HISS predicts that an O₂Si≡Si• centre near the SiO2/Si(111) interface (1.4 Å into the amorphous SiO2 from interface 1, total charge +1, reaction: Si-H + H on an anion → bare Si + H2) (remark: one path at one site in one model; the reactants have a lower arrangement; the same calculation in HSE06 missed its lab check) has an activation barrier in the forward direction of 0.89 eV and an energy of the final state relative to the initial state of 0.25 eV. RPBE gives a C dangling bond (backed by three Si) near the interface of SiO2 on the polar faces of 4H-SiC (0.8 Å into the 4H-SiC from interface 2, the C face, (000-1), of 4H-SiC against SiO2, total charge 0, reaction: C-F + H2O → C-OH + HF) (remark: one path at one site in one model; an end point may not be fully relaxed; the reactants have a lower arrangement; not checked against measurements) an activation barrier in the forward direction of 4.10 eV and an energy of the final state relative to the initial state of -0.06 eV. HISS predicts that a Si dangling bond (backed by three Si, a centre of the Pb family) near the interface of SiO2/Si0.75Ge0.25(110) strained to Si (0.9 Å into the Si0.75Ge0.25 from interface 1, total charge 0, reaction: Si• + HCl → Si-Cl + H) (remark: one path at one site in one model; the released atom ends up bonded, not free; not checked against measurements) has an activation barrier in the forward direction of 0.31 eV.